First-principles data

## V₆GeP(110) surface (space group Pm-3)
r2SCAN meta-GGA results
surface energy σ: 2.50 J m-2